Simulation summary

Crystal & Space group & System & Theory & Computed band gap [eV] \\
\hline
AgBO$_{2}$ & C2/c & (001) surface, 3.8 Å thick film & HSE & 4.4 \\
Ta$_{3}$Ru$_{2}$Al & P4/mmm & (110) surface, 6.3 Å thick film & HSE12s+SOC & 0.0 \\
Rb2CdZn2O4 & C2/m & - & GAM & 1.3 \\
CaPd$_{2}$In$_{7}$ & I4/mmm & (100) surface, 6.9 Å thick film & rev-vdW-DF2 & 0.0 \\
HfCu2 & P6/mmm & (10-11) surface, 20.1 Å film & optB86b-vdW & 0.0 \\
MgLaY & I4mm & (100) surface, 5.6 Å film & HSE & 0.0 \\
Zr$_{2}$Sn & I4/mmm & (001) surface, 14.3 Å thick film & r²SCAN & 0.0 \\
Li2CeN2 & P-3m1 & (10-11) surface, 10.7 Å film & HSE & 2.6 \\